First-principles data

IrPSe (P2<sub>1</sub>3) by DFT-r2SCAN => density 10.13 g/cm³, cohesive energy 5.09 eV/atom [lab value: density 10.3 g/cm³ (pyrite type, 298 K, ordered, X-ray density)]
SnPb<sub>2</sub>F<sub>6</sub> (P-1) by DFT-PBE => density 6.24 g/cm³, cohesive energy 4.10 eV/atom
SnTi<sub>5</sub>BS<sub>3</sub> (P6<sub>3</sub>mc) by DFT-PBE => density 5.05 g/cm³, energy above competing phases 54 meV/atom, cohesive energy 5.60 eV/atom, states at Fermi level 0.46 per eV per atom
Ir<sub>2</sub>CrO<sub>6</sub> (P4<sub>2</sub>/mnm) by DFT-r2SCAN => density 9.53 g/cm³, energy above competing phases -8 meV/atom, cohesive energy 5.24 eV/atom, states at Fermi level 0.26 per eV per atom
TcVF<sub>6</sub> (R-3) by r²SCAN+U+rVV10 => density 4.31 g/cm³, energy above competing phases -5 meV/atom
Sn<sub>2</sub>PdFeO<sub>6</sub> (Cmmm) by r²SCAN+U => density 6.79 g/cm³, energy above competing phases 125 meV/atom
Ca<sub>2</sub>BN<sub>5</sub> (R-3m) by DFT-PBE => density 2.12 g/cm³, energy above competing phases 21 meV/atom, cohesive energy 5.29 eV/atom
MnNaTe<sub>2</sub> (P312) by DFT-r2SCAN => density 5.14 g/cm³, energy above competing phases 96 meV/atom, cohesive energy 2.87 eV/atom, states at Fermi level 0.32 per eV per atom [lab value: MnNaTe2 (P3m1): density 4.068 g/cm³ (single crystal, X-ray density, single-crystal X-ray diffraction)]
TiCs<sub>2</sub>Te<sub>3</sub> (Cmcm) by DFT-PBE => density 3.61 g/cm³, energy above competing phases 60 meV/atom, cohesive energy 3.23 eV/atom
PtKRbC<sub>2</sub> (P3m1) by r²SCAN+rVV10 => density 4.66 g/cm³, energy above competing phases 6 meV/atom, cohesive energy 4.79 eV/atom
Al<sub>2</sub>HfCs<sub>2</sub>As<sub>4</sub> (P4<sub>2</sub>/mcm) by r²SCAN+rVV10 => density 4.95 g/cm³, energy above competing phases 53 meV/atom, cohesive energy 3.86 eV/atom
Gd<sub>4</sub>N<sub>2</sub>S<sub>3</sub> (C2/m) by DFT-r2SCAN => density 6.34 g/cm³, energy above competing phases -30 meV/atom, cohesive energy 6.00 eV/atom
V<sub>4</sub>Pb<sub>3</sub>Ba<sub>3</sub>O<sub>16</sub> (P1) by DFT-r2SCAN => density 6.15 g/cm³, energy above competing phases 10 meV/atom, cohesive energy 5.63 eV/atom
Li<sub>3</sub>PS<sub>4</sub> (Cmc2<sub>1</sub>) by r²SCAN+rVV10 => density 1.91 g/cm³, energy above competing phases 35 meV/atom, cohesive energy 3.63 eV/atom
cubic Laves phase Co<sub>2</sub>Lu (Fd-3m) by DFT-PBE => density 10.99 g/cm³, energy above competing phases -33 meV/atom, cohesive energy 5.01 eV/atom, states at Fermi level 1.12 per eV per atom
Ac<sub>2</sub>S<sub>3</sub> (Pnma) by r²SCAN+rVV10 => density 6.63 g/cm³, energy above competing phases -91 meV/atom, cohesive energy 5.94 eV/atom [lab value: Ac2S3 (cubic, I-43d): density 6.75 g/cm³ (298 K)]
Na<sub>2</sub>SiSe<sub>3</sub> (C2/m) by DFT-r2SCAN => density 3.06 g/cm³, energy above competing phases 33 meV/atom, cohesive energy 3.39 eV/atom
TaNaO<sub>2</sub> (P6<sub>3</sub>/mmc) by DFT-r2SCAN => density 9.05 g/cm³, energy above competing phases -24 meV/atom, cohesive energy 6.12 eV/atom
NiYB (P6<sub>3</sub>/mmc) by DFT-PBE => density 5.91 g/cm³, energy above competing phases 148 meV/atom, cohesive energy 5.45 eV/atom, states at Fermi level 0.93 per eV per atom
NdKSiS<sub>4</sub> (P2<sub>1</sub>) by DFT-r2SCAN => density 3.13 g/cm³, energy above competing phases -52 meV/atom [lab value: NdKSiS4 (monoclinic): density 3.211 g/cm³ (single crystal, X-ray density)]
Mo<sub>2</sub>NiO<sub>7</sub> (R-3) by DFT-r2SCAN => density 3.39 g/cm³, energy above competing phases 18 meV/atom, cohesive energy 5.49 eV/atom
HgAgSI (P2<sub>1</sub>2<sub>1</sub>2<sub>1</sub>) by r²SCAN+D3 => density 6.30 g/cm³, energy above competing phases 33 meV/atom [lab value: HgAgSI (low-temperature orthorhombic): density 6.68 g/cm³ (X-ray density)]
MgBaGe (P-6m2) by DFT-r2SCAN => density 4.15 g/cm³, cohesive energy 3.06 eV/atom, states at Fermi level 0.02 per eV per atom [lab value: MgBaGe (anti-PbFCl type, P4/nmm): density 4.54 g/cm³ (directly measured density)]
Fe<sub>6</sub>N<sub>5</sub> (R-3m) by DFT-r2SCAN => density 5.67 g/cm³, cohesive energy 4.77 eV/atom, states at Fermi level 0.336 per eV per atom